Simulation summary

fluorinated wurtzite ZnO(10-10), with 11.9 F per nm², ligand transfer F* + AlCl(CH3)2 → Cl* + AlF(CH3)2, which hands Cl to a top Zn atom (originally bonded to 4 F and 1 O), 1.34 nm² cell; transition-state theory on rev-vdW-DF2//r2SCAN+rVV10 (remark: r2SCAN+rVV10 missed its lab check on barriers; a higher saddle may lie on the way; a lower path may exist; the products lie above the transition state; the surface is metastable, as it has a lower form); log10 of the rate constant of crossing the barrier in s⁻¹ (from the adsorbed state, 150 °C) 8.7; log10 of the rate constant of crossing the barrier in s⁻¹ (from the adsorbed state, 250 °C) 9.5; log10 of the rate constant of crossing the barrier in s⁻¹ (from the adsorbed state, 350 °C) 9.9
antipolar orthorhombic (Pbca) Hf0.5Zr0.5O2 with Y on 3.12% of the cation sites and Ta on 3.12% of the cation sites, stress-free, one quasi-random Hf15Zr15YTaO64 cell; r2SCAN+rVV10; effective coordination number of Y 6.9; mean bond length of Y 2.262 Å; effective coordination number of Hf 6.8; mean bond length of Hf 2.136 Å; effective coordination number of Zr 6.8; mean bond length of Zr 2.147 Å
HCOOH(a) → HCO(a) + OH(a) on Ru(0001) precovered with 9.8 × 10¹⁴ CO/cm², 1.02 nm² surface supercell; rev-vdW-DF2 (remark: this method missed its lab check on clean surfaces' barriers; the barrier may be too high, as the path starts above the reactants' lowest state; any barrier to entering the layer is left out); energy of the transition state relative to the gas-phase reactant -0.12 eV
hydrogenated amorphous silicon nitride (SiN:H) with 20% H (modelled as Si44N62H26), one NO molecule, at one cell's lowest site, centred 2.8 Å from the nearest atom of the undisturbed glass, closest contact N to H 2.39 Å; rev-vdW-DF2 on r2SCAN+rVV10 geometries (remark: not checked against measurements; the glass is a bond-switching model; the search can miss sites where the gas takes an electron or reacts); solution energy (from the free gas, negative if bound) -0.47 eV